First-principles data

Compound & Space group & Case & Method & Remark & Result \\
\hline
non-crystalline Al2O3 carrying 7.2 fluorine atoms per nm² of surface & - & N atom (bonded to N and O) of intact adsorbed N2O, coverage 0.90 × 10¹⁴ cm⁻² & PBEsol ΔSCF on r2SCAN+rVV10 geometries & not checked against measurements; one small patch, and a learned potential made the glass; the surface is metastable, as it has a lower form; less sure, as electrons probably drifted into a level that the hole pulls down & core-level N 1s binding-energy shift (relative to N bonded to N and O in gaseous N2O) 0.17 eV \\
rutile SnO2 & P42/mnm, no. 136 & N_O-Nb_Sn, charge 0, atom: N with 1 Nb at 1.86 Å and 2 Sn at 2.08 to 2.11 Å, part of the defect & HSE06 ΔSCF on r2SCAN geometries & such values missed their lab check & N 1s BE shift referenced to the nitrogen-on-oxygen defect with charge -1 1.13 eV \\
wurtzite AlN & P63mc & N on Al's site, charge 0, atom: N with 3 N at 1.54 to 1.57 Å, part of the defect & PBEsol ΔSCF on r2SCAN geometries & such values missed their lab check & N 1s BE shift vs. pristine crystal 4.44 eV \\
TiN(111) slab capped by a complete O plane in place of the next N plane, with one O–H bond per three capping O atoms & - & N atom (bonded to 3 Ti of the surface) of adsorbed atomic N, coverage 1.08 × 10¹⁴ cm⁻² & PBEsol ΔSCF on r2SCAN+rVV10 geometries & not checked against measurements; an idealized termination; a bond of the surface opens & EB(N 1s) + Φ(adsorbate-free surface) − EB(N 1s of N bonded to 3 H in gas-phase NH3) -5.78 eV \\
Al2O3 on (0001) Al0.25Ga0.75N & - & N atom (bonded to 1 H at 1.02 Å and 3 Al at 1.92 to 1.93 Å; 1.1 Å into the Al0.25Ga0.75N from the interface at the N face (000-1) of Al0.25Ga0.75N) in a stack & HSE06 ΔSCF & atoms' shifts narrowly missed their lab check; one small model of the interface; the glass has partly ordered & N 1s CLS vs. mean BE inside Al0.25Ga0.75N 0.73 eV \\
BN & F-43m, no. 216 & V_N-H_i, charge 0, atom: N with 4 B at 1.55 to 1.59 Å, 2.5 Å from the defect & r2SCAN ΔSCF & such values missed their lab check & N 1s BE shift vs. pristine crystal 0.06 eV; initial-state N 1s binding-energy shift with respect to the pristine crystal 0.20 eV; final-state contribution to the N 1s core-level shift relative to the perfect crystal -0.14 eV \\
low-cristobalite SiO2 (101) facet terminated by single silanols at 4.9/nm² & - & N atom (in C6H18N3Si; bonded to 2 C and Si; accepting an H bond from O) of the adsorbed product of the step O-H* + SiH(NMe2)3 → O-Si(NMe2)3* + H2, coverage 0.61 × 10¹⁴ cm⁻² & PBEsol ΔSCF on r2SCAN+rVV10 geometries & not checked against measurements; the product may have lower forms & shift in nitrogen 1s binding energy from that of nitrogen bonded to 2 C and Si in tris(dimethylamino)silane vapour 0.56 eV \\
bare Mo(110) & - & N atom (in C4H12NSi; bonded to 2 C and Si, and to Mo of the surface) of reacted SiMe3(NMe2) (split into C4H12NSi (on Mo) and CH3 (on Mo)), coverage 0.89 per nm² & r2SCAN ΔSCF on r2SCAN+rVV10 geometries & not checked against measurements; other products may be lower & N 1s binding energy plus the adsorbate-free surface's work function, minus the 1s binding energy of N bonded to 2 C and one Si in gas-phase Me3SiNMe2 0.04 eV; initial-state contribution to the N 1s core-level shift relative to N bonded to 2 C and Si in gas-phase SiMe3(NMe2), with the work function of the adsorbate-free surface added 2.68 eV; N 1s final-state shift relative to N bonded to 2 C and Si in gas-phase DMATMS (vacuum-referenced by adding the adsorbate-free surface's work function) -2.64 eV \\
coherent epitaxial film of Al0.25Ga0.75N on the (0001) surface of GaN & - & N atom (bonded to 1 H at 1.00 Å and 3 Ga at 1.95 Å; bonded to the added H; 6.4 Å into the GaN from the interface at the N face (000-1) of GaN) at interstitial H (charge +1; 5.4 Å into the GaN from the interface at the N face (000-1) of GaN) in a stack & r2SCAN ΔSCF on HSE06 geometries & atoms' shifts narrowly missed their lab check; one small model of the interface; the alloy is an ordered stand-in & ΔBE (N 1s, same atom, with defect minus without) 1.25 eV \\
amorphous Si3N4 with 4.3 NH2 and 4.3 NH per nm² & - & N atom (bonded to 2 C, and to Si of the surface) of intact adsorbed pyridine, coverage 0.86 per nm² & PBEsol ΔSCF on r2SCAN+rVV10 geometries & not checked against measurements; one small patch, and a learned potential made the glass; the surface is metastable, as it has a lower form; less sure, as electrons probably drifted into a level that the hole pulls down & core-level N 1s binding-energy shift (relative to N bonded to 2 C in gaseous pyridine) -0.50 eV \\
Ir(111), with a quarter layer of O in fcc hollows (2×2) & - & N atom (bonded to H and 2 C, and to Ir of the surface) of intact adsorbed pyrrole, coverage 0.98 per nm² & RPBE ΔSCF on r2SCAN+rVV10 geometries & not checked against measurements; a bond of the surface opens & core-level N 1s binding-energy shift (relative to N bonded to H and 2 C in gaseous pyrrole, after adding the adsorbate-free surface's work function) -1.08 eV \\
amorphous HfO2 with 6.7 OH per nm² & - & N atom (in C8H25N4Zr; bonded to 2 C and Zr; one of 2 alike) of reacted Zr(NMe2)4 (turned into C8H25N4Zr (with H from the slab, on Hf and O)), coverage 0.84 per nm² & r2SCAN ΔSCF on r2SCAN+rVV10 geometries & not checked against measurements; one small patch, and a learned potential made the glass; other products may be lower & binding-energy shift of the N 1s photoelectron peak relative to the N site bonded to 2 C and Zr in the gas-phase TDMAZ precursor -0.43 eV; N 1s initial-state CLS (vs. N bonded to 2 C and Zr in gas-phase TDMAZr) 0.46 eV; final-state (screening) part of the N 1s shift (relative to N bonded to 2 C and Zr in gaseous Zr(NMe2)4) -0.89 eV \\
GaN & - & P_N, charge 0, atom: N with 4 Ga at 1.93 to 1.95 Å, 3.3 Å from the defect & HSE06 ΔSCF on r2SCAN geometries & such values missed their lab check & N 1s BE shift vs. pristine crystal -0.06 eV \\
Si & - & N_Si-N_i, charge 0, atom: N with 3 Si at 1.77 to 1.82 Å, part of the defect & PBEsol ΔSCF on r2SCAN geometries & such values missed their lab check; one k-point can split like atoms by about 0.3 eV & N 1s BE shift referenced to the nitrogen-on-silicon defect with charge -1 0.31 eV \\
clean (110) surface of RuAl & - & N atom (bonded to 2 C and Si) of intact adsorbed SiH(NMe2)3, coverage 1.00 × 10¹⁴ cm⁻² & PBEsol ΔSCF on r2SCAN+rVV10 geometries & not checked against measurements; at best metastable, as a reacted form is lower; the hole is probably overscreened in this small cell; a charge-transfer final state, so the main line may lie higher & ΔBE(N 1s) vs. N bonded to 2 C and Si in SiH(NMe2)3(g) (adsorbate-free surface work function added) 0.61 eV \\
bare Rh(111) & - & N atom (in C8H24N4Ta; bonded to 2 C and Ta; N-C 1.44 to 1.46 Å, N-Ta 2.04 Å) of reacted Ta(NMe2)5 (split into C8H24N4Ta (on Rh) and C2H6N (on Rh)), coverage 1.01 per nm² & RPBE ΔSCF on r2SCAN+rVV10 geometries & not checked against measurements; other products may be lower & N 1s core-level shift (CLS) referenced to the average of the distinct N sites bonded to 2 C and Ta in a free Ta(NMe2)5 molecule, with the adsorbate-free substrate's work function added 0.09 eV \\
Si3N4 on the polar faces of Al0.25Ga0.75N & - & N atom (bonded to 1 Si at 1.84 Å, 1 Al at 1.91 Å and 2 Ga at 1.98 to 2.06 Å; 5.1 Å from the defect's centre; 0.7 Å into the Al0.25Ga0.75N from the interface at the N face (000-1) of Al0.25Ga0.75N) at an N vacancy (charge +3; 1.8 Å into the amorphous Si3N4 from the interface at the N face (000-1) of Al0.25Ga0.75N) in a stack & r2SCAN ΔSCF on HSE06 geometries & atoms' shifts narrowly missed their lab check; one small model of the interface & ΔBE (N 1s, same atom, with defect minus without) 2.68 eV \\
adsorbate-free Al (111) facet & - & N atom (bonded to 2 H, and to 2 Al of the surface) of intact adsorbed NH2, coverage 0.91 × 10¹⁴ cm⁻² & RPBE ΔSCF on r2SCAN+rVV10 geometries & not checked against measurements & EB(N 1s) + Φ(adsorbate-free surface) − EB(N 1s of N bonded to 3 H in gas-phase NH3) -2.84 eV \\
bare Ru(0001) & - & N atom (in C8H20N2Si; bonded to 2 C and Si, and to Ru of the surface) of reacted SiH2(NEt2)2 (split into C8H20N2Si (on Ru) and 2 × H (on Ru)), coverage 0.63 per nm² & RPBE ΔSCF on r2SCAN+rVV10 geometries & not checked against measurements; other products may be lower & core-level N 1s binding-energy shift (relative to N bonded to 2 C and Si in gaseous SiH2(NEt2)2, after adding the adsorbate-free surface's work function) 0.20 eV \\
bare monoclinic ZrO2(-111) & - & N atom (bonded to 2 C and Hf) of intact adsorbed HfCp(NMe2)3, coverage 0.75 per nm² & HSE06 ΔSCF on r2SCAN+rVV10 geometries & not checked against measurements & shift in N 1s core-electron binding energy (CEBE) from N coordinated to 2 C and one Hf in an isolated HfCp(NMe2)3 molecule -0.49 eV \\
adsorbate-free W (110) facet & - & N atom (in NH; bonded to H, and to 3 W of the surface) of reacted NH2 (split into NH (on W) and H (on W)), coverage 0.88 × 10¹⁴ cm⁻² & RPBE ΔSCF on r2SCAN+rVV10 geometries & not checked against measurements; other products may be lower & EB(N 1s) + Φ(adsorbate-free surface) − EB(N 1s of N bonded to 3 H in gas-phase NH3) -3.32 eV \\
TiN(001)/m-HfO2(010)/TiN(001) stack with 3.7 extra O atoms per nm² & - & N atom (bonded to 5 Ti at 2.02 to 2.13 Å; 2.7 Å from the defect's centre; 2.3 Å into the electrode from the electrode's outer plane) at Si on Ti's site (0.4 Å outside the electrode's outer plane) in a stack & PBEsol ΔSCF on r2SCAN geometries & atoms' shifts narrowly missed their lab check; one small model of the interface & ΔBE (N 1s, same atom, with defect minus without) -0.50 eV; N 1s chemical shift due to initial-state effects, relative to the same atom in the defect-free system -0.45 eV; ΔEB^final(N 1s), screening term only, vs. the same atom without the defect -0.05 eV \\
adsorbate-free (111) surface of CoSi2 with Si/Co/Si as its top three atomic layers & - & N atom (bonded to N and O) of intact adsorbed N2O, coverage 0.91 × 10¹⁴ cm⁻² & PBEsol ΔSCF on r2SCAN+rVV10 geometries & not checked against measurements; at best metastable, as a reacted form is lower & core-level N 1s binding-energy shift (relative to N bonded to N and O in gaseous N2O, after adding the adsorbate-free surface's work function) -7.54 eV \\
bare Cu(111) & - & N atom (in C2H6N; bonded to 2 C, and to 2 Cu of the surface) of the adsorbed product of the step Ti(NMe2)4 → Ti(NMe2)3* + NMe2*, coverage 1.14 per nm² & RPBE ΔSCF on r2SCAN+rVV10 geometries & not checked against measurements; the product may have lower forms & N 1s BE shift vs. N bonded to 2 C and Ti in Ti(NMe2)4(g) (adsorbate-free surface WF added) -0.35 eV \\
SiO2/4H-SiC(11-20) system with nitrogen incorporation & - & N atom (bonded to 3 Si at 1.73 to 1.88 Å; 1.9 Å from the defect's centre; 0.9 Å into the 4H-SiC from the interface) at a Si dangling bond (backed by two C and one N) (charge -1; 0.4 Å into the 4H-SiC from the interface) in a stack & HSE06 ΔSCF & atoms' shifts narrowly missed their lab check; one small model of the interface & ΔBE (N 1s, same atom, with defect minus without) -1.24 eV \\
Si3N4 on (1-100) GaN & - & N atom (bonded to 3 Si at 1.76 to 1.80 Å; 1.8 Å into the amorphous Si3N4 from the interface) in a stack & HSE06 ΔSCF & atoms' shifts narrowly missed their lab check; one small model of the interface; includes this model's interface dipole & N 1s CLS vs. mean BE inside GaN -0.45 eV \\
ordered Hf0.5Zr0.5O2 & Pc, no. 7 & Mg_Hf-N_O, polar orthorhombic phase, Hf and Zr in alternate (001) planes, charge -1, on the O site with 2 Hf at 2.04 to 2.14 Å and 1 Zr at 2.17 Å, atom: N with 1 O at 1.52 Å, 1 Hf at 2.11 Å, 2 Zr at 2.19 to 2.69 Å and 1 Mg at 2.27 Å, part of the defect & r2SCAN ΔSCF & such values missed their lab check & N 1s BE shift referenced to the nitrogen-on-oxygen defect with charge -1 1.98 eV; N 1s initial-state CLS vs. N_O (q = -1) 1.79 eV; final-state component of the N 1s CLS (vs. N_O with q = -1) 0.19 eV \\
hydroxyl-terminated beta-Ga2O3 (010) surface carrying 5.8 OH/nm² at terminal sites and 5.8 OH/nm² at bridging sites & - & N atom (in C6H6N; bonded to H and C, and to Ga of the surface) of the adsorbed product of the step OH* + aniline → NHPh* + H2O, coverage 0.73 × 10¹⁴ cm⁻² & PBEsol ΔSCF on r2SCAN+rVV10 geometries & not checked against measurements; the product may have lower forms & N 1s core-level shift with respect to N bound to 2 H and C in gaseous aniline -2.87 eV \\
Si3N4 on Si(001) & - & N atom (bonded to 3 Si at 1.78 to 1.84 Å; 2.4 Å from the defect's centre; 2.5 Å into the amorphous Si3N4 from the interface) at an N vacancy (charge -1; 3.3 Å into the amorphous Si3N4 from the interface) in a stack & PBEsol ΔSCF on HSE06 geometries & atoms' shifts narrowly missed their lab check; one small model of the interface & ΔBE (N 1s, same atom, with defect minus without) -1.72 eV; N 1s chemical shift due to initial-state effects, relative to the same atom in the defect-free system -1.70 eV; ΔEB^final(N 1s), screening term only, vs. the same atom without the defect -0.02 eV \\
SiO2 on Si3N4 & - & N atom (bonded to 3 Si at 1.73 to 1.79 Å; 4.9 Å from the defect's centre; 3.1 Å into the amorphous Si3N4 from the interface) at an O vacancy (charge 0; 0.4 Å into the amorphous Si3N4 from the interface) in a stack & HSE06 ΔSCF & atoms' shifts narrowly missed their lab check; one small model of the interface & ΔBE(N 1s) vs. the interior mean of defect-free amorphous Si3N4 0.25 eV \\
OH-terminated bixbyite Y2O3(111) with a bridging OH density of 3.1 nm⁻² & - & N atom (in C6H6N; bonded to H and C, and to Y of the surface) of the adsorbed product of the step OH* + aniline → NHPh* + H2O, coverage 0.52 × 10¹⁴ cm⁻² & PBEsol ΔSCF on r2SCAN+rVV10 geometries & not checked against measurements; the product may have lower forms & N 1s core-level shift with respect to N bound to 2 H and C in gaseous aniline -3.75 eV \\
2H-MoS2 & - & N_S-N_S, 2H polytype, at the measured lattice, charge 0, atom: N with 1 N at 1.53 Å and 3 Mo at 2.03 Å, part of the defect & HSE06 ΔSCF on r2SCAN geometries & such values missed their lab check & N 1s BE shift referenced to the nitrogen-on-sulfur defect with charge -1 2.63 eV \\